Formula; Case; Method; Remark; Adsorption energy (negative values indicate binding) [eV]
O2 adsorbed on Ru(0001) precovered with 2.5 acac per nm²; 1.59 nm² cell, acac: acetylacetonate; optB88-vdW//rev-vdW-DF2; "the same calculation in rev-vdW-DF2 missed its lab check on clean surfaces; an adsorbed state may be short-lived"; -2.63